{"compound": "orthorhombic Al5 As1 P4", "space_group": "Imm2, no. 44", "method": "PBE", "remark": "doubtful", "electron effective mass [m_e]": 0.33}